Ca3 Hf2 Sb6 Zr1 (space group Cm)
functional: r²SCAN
Zr–neighbour distance averaged over the 6 closest atoms: 2.949 angstrom
Hf–neighbour distance averaged over the 6 closest atoms: 2.928 angstrom